{"compound": "ordered Cs0.5K0.5HS", "space_group": "Pm, #6", "system": "under biaxial strain of +1% in the (100) plane", "method": "G0W0+BSE", "lowest direct exciton binding energy [eV]": 0.795, "lowest dipole-allowed exciton energy [eV]": 4.943, "n(589 nm) with excitonic effects": 1.740}
{"compound": "KHBr2", "space_group": "R-3m, #166", "system": "-2.4% axial strain in the [1-100] direction", "method": "HSE06+BSE", "lowest direct exciton binding energy [eV]": 1.241, "lowest dipole-allowed exciton energy [eV]": 4.385, "n(589 nm) with excitonic effects": 1.797}
{"compound": "Li3HF2", "space_group": "P-3m1, #164", "method": "HSE06+BSE", "lowest direct exciton binding energy [eV]": 1.587, "lowest dipole-allowed exciton energy [eV]": 5.325, "n(589 nm) with excitonic effects": 1.732}
{"compound": "LiKO", "space_group": "P4/nmm, #129", "method": "HSE06+BSE", "lowest direct exciton binding energy [eV]": 0.775, "lowest dipole-allowed exciton energy [eV]": 4.146, "n(589 nm) with excitonic effects": 1.844}
{"compound": "H4NF", "space_group": "P63mc", "system": "at 12 GPa", "experiment": "H4NF (solid, P63mc) at ambient pressure: refractive index = 1.315 (at 589 nm)", "method": "HSE06+BSE", "lowest direct exciton binding energy [eV]": 1.429, "n(589 nm) with excitonic effects": 1.475}
{"compound": "barium silicofluoride", "space_group": "R-3m, #166", "method": "HSE06+BSE", "lowest direct exciton binding energy [eV]": 1.664, "n(589 nm) with excitonic effects": 1.520}
{"compound": "TlCsGeCl5Br", "space_group": "Imm2, #44", "method": "HSE06+BSE", "lowest direct exciton binding energy [eV]": 1.017}
{"compound": "anhydrite (CaSO4)", "space_group": "Cmcm", "experiment": "refractive index = 1.57 (anhydrite)", "method": "HSE06+BSE", "lowest direct exciton binding energy [eV]": 1.523, "lowest dipole-allowed exciton energy [eV]": 7.281, "n(589 nm) with excitonic effects": 1.709}
{"compound": "strontium stannate", "space_group": "C2/m, #12", "method": "G0W0+BSE", "lowest direct exciton binding energy [eV]": 0.550, "lowest dipole-allowed exciton energy [eV]": 3.576, "n(589 nm) with excitonic effects": 1.937}
{"compound": "tellurium dioxide", "space_group": "C2, #5", "system": "under biaxial strain of -3% in the (100) plane", "experiment": "unstrained TeO2 (tetragonal, P41212): refractive index = 2.3 (single crystal, at 630 nm)", "method": "HSE06+BSE", "lowest direct exciton binding energy [eV]": 0.479, "lowest dipole-allowed exciton energy [eV]": 3.980, "n(589 nm) with excitonic effects": 2.405}
{"compound": "Li4OBrI", "space_group": "I4mm, #107", "method": "HSE06+BSE", "lowest direct exciton binding energy [eV]": 0.652, "lowest dipole-allowed exciton energy [eV]": 4.837, "n(589 nm) with excitonic effects": 2.125}
{"compound": "sodium metastannate", "space_group": "C2/c, #15", "method": "HSE06+BSE", "lowest direct exciton binding energy [eV]": 0.870, "lowest dipole-allowed exciton energy [eV]": 2.809, "n(589 nm) with excitonic effects": 1.895}
{"compound": "C2BrNO", "space_group": "P-1, #2", "method": "HSE06+BSE", "lowest direct exciton binding energy [eV]": 3.789, "lowest dipole-allowed exciton energy [eV]": 2.433}
{"compound": "Sc2Sr2O5", "space_group": "C2/m, #12", "method": "G0W0+BSE", "lowest direct exciton binding energy [eV]": 0.608, "n(589 nm) with excitonic effects": 2.036}
{"compound": "cesium hexafluoroiodate(V)", "space_group": "R-3, #148", "system": "under biaxial strain of -2% in the (10-10) plane", "method": "G0W0+BSE", "lowest direct exciton binding energy [eV]": 2.213, "lowest dipole-allowed exciton energy [eV]": 5.120, "n(589 nm) with excitonic effects": 1.606}
{"compound": "beryllia", "space_group": "Pm-3n, #223", "system": "at 15 GPa", "experiment": "BeO (hexagonal, P63mc) at ambient pressure: refractive index = 1.719 (293 K); BeO (wurtzite, P63mc) at ambient pressure: exciton binding energy = 175 meV", "method": "HSE06+BSE", "lowest direct exciton binding energy [eV]": 0.736, "lowest dipole-allowed exciton energy [eV]": 6.565, "n(589 nm) with excitonic effects": 1.658}